First-principles data

tetragonal Ba₂HFBr₂ (space group P4̄m2), I at the Br position (I(Br)), 1 out of 8 by M06-SX -> theoretical widest band gap in the vicinity of the Fermi level 5.044 eV, theoretical E_LUMO − E_HOMO 5.044 eV
Al2BP2As (space group P3m1), (11-20) surface, 3.7 Å film by DFT-r2SCAN -> ionization potential 5.83 eV
monoclinic Zn₆STe₅ (space group Pm) by DSH -> theoretical widest band gap in the vicinity of the Fermi level 2.060 eV, theoretical E_LUMO − E_HOMO 2.060 eV
monoclinic MoWS₂Se₂ (space group P2/m) by r2SCAN+D3(BJ) -> formation energy from the elements -0.85 eV per atom
rhombohedral barium zirconium oxide (space group R3̄) by TM -> harmonic average of the effective mass of holes over crystal directions 2.962 m_e
orthorhombic Nb₅Au(100) surface (space group Cmmm), 6.9 Å thick by DFT-r2SCAN -> density of electronic states g(E) within roughly 0.2 eV on either side of the Fermi level 1.208 states/eV per atom
tetragonal MgLa₂Cu₂(101) surface (space group P4/mbm), 5.2 Å thick by DFT-r2SCAN -> average nearest-neighbor distance 2.729 Å, vertical distance between the film's topmost and bottommost nuclei 4.087 Å, shortest interatomic contact 2.537 Å
hexagonal Ti₂Sn (space group P6₃/mmc) by DFT-r2SCAN -> density of electronic states g(E) within roughly 0.4 eV on either side of the Fermi level 0.773 states/eV per atom
TiPt2Al, (110) film, about 8 Å thick, with Sn for the outermost Al by DFT-PBEsol -> average nearest-neighbor distance 2.641 Å, thickness excluding van der Waals radii 7.129 Å, d_NN between a substituted site and the rest of the film 2.766 Å
AlB2-type yttrium diboride (space group P6/mmm), Se at the B position (Se(B)), 1 out of 36 by r2SCAN+SOC -> density of electronic states g(E) within roughly 0.4 eV on either side of the Fermi level 0.285 states/eV per atom
monoclinic SrInClBr₂(010) surface (space group P2₁/m), 7.1 Å thick by PET-OMAD-S (machine-learned potential) -> surface energy per unit area 0.21 J/m²
orthorhombic Pd₄Au₃Al (space group Fmmm) by DFT-PBEsol -> volume per atom 15.3 Å3/atom
hexagonal Zr₂Cr₃Si (space group P6₃/mmc), neutral Zr vacancy (V(Zr)), 36-site supercell by N12 -> density of electronic states g(E) within roughly 0.4 eV on either side of the Fermi level 0.957 states/eV per atom
tetradymite-type Sb₂SeTe₂, Au at the Sb position (Au(Sb)), 1 out of 14 by r2SCAN+rVV10 -> unit-cell parameter a 4.178 Å, c 30.44 Å, average distance from the impurity site to the 6 nearest atoms 3.308 Å, relative variation of the volume per atom -0.914 %
monoclinic La₆AgGa (space group C2/m), Zn at the Ag position (Zn(Ag)), 1 out of 4 by rev-vdW-DF2 -> density of electronic states g(E) within roughly 0.4 eV on either side of the Fermi level 1.103 states/eV per atom
β-HCoO₂(101̄0) surface, 4.9 Å thick by r2SCAN+rVV10 -> theoretical band gap 0.00 eV
monoclinic WMoSTe₃ (space group P2₁/m), isolated sheet, 2-layer-thick film by DFT-HSE06 -> optical absorption of the free-standing film at λ = 589 nm 15.22 %, optical absorption of the free-standing film at λ = 193 nm 24.16 %
Y6PAs5 (space group C2/m) by DFT-HSE06 -> density of electronic states g(E) within roughly 0.4 eV on either side of the Fermi level 0.061 states/eV per atom
rhombohedral NaAcPo₂(101̄0) surface (space group R3̄m), 8.3 Å thick by HSEsol (remark: doubtful: it includes the strain energy of another functional's geometry) -> surface energy per unit area 0.63 J/m²
Y8P3S4 (space group C2/m), neutral S vacancy (site 3 of 3), 30-atom cell by DFT-r2SCAN -> mean radial shift ⟨Δr⟩ of the defect's first neighbours (negative if inward) 0.018 Å, maximum atomic displacement in the host lattice 0.036 Å
tetragonal SiGe (space group P4̄m2) by r2SCAN+rVV10 -> theoretical widest band gap in the vicinity of the Fermi level 0.555 eV, theoretical E_LUMO − E_HOMO 0.555 eV; vs experiment: Si0.5Ge0.5 (alloy, amorphous): optical gap 1.45 eV (film, hydrogenated a-Si,Ge:H, about 50 at.% Ge, glow discharge, Tauc plot)
triclinic RbNbI₂Cl₄ (space group P1̄) by DFT-PBEsol (remark: doubtful) -> harmonic average of the effective mass of holes over crystal directions 1.444 m_e
monoclinic NiCo₂Se₄(010) surface (space group C2/m), 8.9 Å thick by DFT-r2SCAN -> work function φ 5.18 eV
MgCd3HgTe5 (space group R3m), Bi substituting for Te (next to 3 Cd and 1 Mg), 1 in 20 by DFT-r2SCAN (remark: doubtful: the moment doesn't fit the electron count, so bands are partly filled on this k-mesh) -> net spin magnetic moment per cell 0.778 Bohr magnetons, largest on-site spin moment 0.232 Bohr magnetons
tetragonal Pt₂Ni₃Cu (space group P4/mmm) by DFT-PBEsol -> magnetic moment per atom 0.35 μ_B/atom
monoclinic NbWAl₆ (space group C2/m) by DFT-PBEsol -> density of electronic states g(E) within roughly 0.4 eV on either side of the Fermi level 0.386 states/eV per atom
rhombohedral HfTaCN (space group R3̄m) by PET-MAD-S 1.6 (machine-learned potential) -> formation energy from the elements -1.23 eV per atom
orthorhombic GaAl₄P₂As₃ (space group Imm2) by DFT-PBEsol -> volume per atom 21.8 Å3/atom
Cs3AuGe4 (space group Pmmn), (100) surface, 10.7 Å film by DFT-PBEsol -> E_vac − E_CBM 2.35 eV
monoclinic BiMoN₃ (space group C2/c) by PET-MAD-S 1.6 (machine-learned potential) -> B_0 39 GPa
tetragonal YCuSb₂(100) surface (space group P4/nmm), 6.4 Å thick by DFT-r2SCAN -> density of electronic states g(E) within roughly 0.2 eV on either side of the Fermi level 0.470 states/eV per atom
tetragonal TiPtPdAu(100) surface (space group I4̄m2), 5.9 Å thick by r2SCAN+SOC (remark: doubtful: it includes the strain energy of another functional's geometry) -> surface energy per unit area 2.11 J/m²